Simulation summary

Calculations on a Zn atom (bonded to 4 O; 2.27 Å from the defect) at interstitial H (charge -1; as H on metal; nearest metals In at 1.8 Å, Zn at 1.9 Å, Zn at 2.1 Å, Zn at 2.3 Å and In at 3.2 Å) in amorphous InGaZnO4 (cooled at 3 K/ps) with r2SCAN (remark: such values missed their lab check; a learned potential made the glass; usually not the lowest form at this charge; includes a lasting rearrangement of the glass; the sign means little, as η is near 1) yield a nuclear quadrupole coupling constant C_Q of ⁶⁷Zn of -21.7 MHz and an asymmetry parameter η of the electric field gradient tensor of 0.92.